Calculated properties

Cs₂ThI₂Br₄ (C2/m)
functional: PBEsol
remark: doubtful
effective mass of electrons: 1.91 m₀

BaPbTe2 (R-3m)
functional: GLLB-SC
effective mass of electrons: 0.25 m₀

MgZnC₄N₄S₄ (I4̄)
functional: LDA
remark: doubtful: it relaxed to a cell whose proportions differ from the given one's by over 8%
effective mass of electrons: 3.16 m₀

CaCdNH (P6₃mc)
functional: MS-B86bl
effective mass of electrons: 0.25 m₀

Al₄Si₄As₃P (Cm)
functional: PBEsol
remark: doubtful
effective mass of electrons: 0.33 m₀

Be₅Se₂Te₃ (I4̄m2)
functional: HSE06
effective mass of electrons: 0.39 m₀

Mg2HgZnSe4 (P-4m2)
functional: PBEsol
effective mass of electrons: 0.11 m₀

Cs₂RbInF₄ (P2/m)
functional: HSE12s
effective mass of electrons: 0.61 m₀